DFT results

a Si vacancy near the interface of HfO2/SiO2 on Si(110), 4.4 Å into the Si from interface 4, the lower (110) face of Si against SiO2, at a site bonded to 4 Si by r2SCAN meta-GGA (remark: one site in one model; shallow levels aren't counted; a nearby site is lower; a lower state of another sort isn't counted; a broken-symmetry spin state) => ground-state charge state in the p-type limit (E_F at the Si VBM) 0.00 e, charge state of lowest formation energy at the Si conduction band minimum -1 e
a Si vacancy with added H near the interface of Si4O5N2 on Si(001), 3.4 Å into the Si from interface 1 by r2SCAN meta-GGA (remark: one site in one model; shallow levels aren't counted) => ground-state charge state in the p-type limit (E_F at the Si VBM) 0.00 e, charge state of lowest formation energy at the Si conduction band minimum -1 e
an O vacancy with added N near the interface of SiO2 on Si(001) (model 3), 0.3 Å into the Si from interface 1 by HISS (remark: one site in one model; shallow levels aren't counted; includes a wider rearrangement of the stack; its depth differs with its charge) => ground-state charge state in the p-type limit (E_F at the Si VBM) 1 e, charge state of lowest formation energy at the Si conduction band minimum -1 e